Calculated properties

calcium carbodiimide in R-3m by G0W0 with the Bethe-Salpeter equation (from r2SCAN) → lowest direct exciton energy (G0W0+BSE) 5.79 eV, calculated exciton binding energy included in the optical gap 0.88 eV
silver mercury vanadium oxide AgHgVO4 in C2/c by G0W0 with the Bethe-Salpeter equation (from r2SCAN) → lowest direct exciton energy (G0W0+BSE) 2.53 eV
zirconium tin oxide ZrSnO3 in P2_1/c by G0W0 with the Bethe-Salpeter equation (from r2SCAN) → lowest direct exciton energy (G0W0+BSE) 3.33 eV, calculated exciton binding energy included in the optical gap 0.28 eV
Na6SeS5 in P31m by G0W0 with the Bethe-Salpeter equation (from r2SCAN) → lowest direct exciton energy (G0W0+BSE) 2.96 eV, calculated exciton binding energy included in the optical gap 0.90 eV
calcium titanium oxide Ca2Ti3O8 in C2/m by G0W0 with the Bethe-Salpeter equation (from r2SCAN) → lowest direct exciton energy (G0W0+BSE) 4.21 eV, calculated exciton binding energy included in the optical gap 0.86 eV
Ag2CdSiTeS3 in Cm by G0W0 with the Wannier-Mott model (from r2SCAN) (remark: with the binding by the Wannier-Mott model) → lowest direct exciton energy (G0W0+BSE) 1.82 eV
Hf2SnO5 in C2/c by G0W0 with the Bethe-Salpeter equation (from r2SCAN) → lowest direct exciton energy (G0W0+BSE) 3.66 eV, calculated exciton binding energy included in the optical gap 0.50 eV
LaTiSbO6 in P312 by G0W0 with the Bethe-Salpeter equation (from r2SCAN) → lowest direct exciton energy (G0W0+BSE) 4.55 eV, calculated exciton binding energy included in the optical gap 0.84 eV
AlSi2B4O5N4(OH) in P1 by G0W0 with the Bethe-Salpeter equation (from r2SCAN) → lowest direct exciton energy (G0W0+BSE) 5.81 eV, calculated exciton binding energy included in the optical gap 1.18 eV
cesium aluminum telluride CsAlTe2 in C2/c by G0W0 with the Bethe-Salpeter equation (from r2SCAN) → lowest direct exciton energy (G0W0+BSE) 3.17 eV, calculated exciton binding energy included in the optical gap 0.70 eV
lead(II) selenate in C2/c by G0W0 with the Bethe-Salpeter equation (from r2SCAN) → lowest direct exciton energy (G0W0+BSE) 5.01 eV, calculated exciton binding energy included in the optical gap 0.41 eV
thallium technetium oxide TlTc2O8 in P-1 by G0W0 with the Bethe-Salpeter equation (from r2SCAN) → lowest direct exciton energy (G0W0+BSE) 3.04 eV, calculated exciton binding energy included in the optical gap 0.94 eV